{"formula": "CoPd3Zr2Si4", "sg": "C222", "xc": "r²SCAN", "bulk elastic modulus [GPa]": 169}
{"formula": "hexagonal SnRh2Y", "sg": "P6_3/mmc", "xc": "r²SCAN+D3(BJ)", "volume per atom [Å³ per atom]": 19.0}